Calculated properties

| Crystal | Symmetry | System | Method | Remark | ²⁹Si isotropic hyperfine coupling constant [MHz] | b(²⁹Si) (A∥ = a + 2b) [MHz] |
|---|---|---|---|---|---|---|
| β-trisilicon tetranitride | P63/m | Zr dopant on a Si site, charge -1, spin 1/2, about Cs symmetry, nucleus: Si with 4 N at 1.72 to 1.76 Å, 3.58 Å from the atom with the most spin, mean of 2 alike | r²SCAN on HSE06 geometries | the isotropic part lacks core polarization | -5.76 | -0.49 |
| hafnon (hafnium orthosilicate) | - | vacancy-vacancy pair (V_O–V_O), charge -1, spin 1/2, about C1 symmetry, nucleus: Si with 3 O at 1.68 to 1.70 Å, 2.75 Å from the atom with the most spin | PBEsol on HSE06 geometries | this charge is never the stable one; the isotropic part lacks core polarization | -10.2 | -6.15 |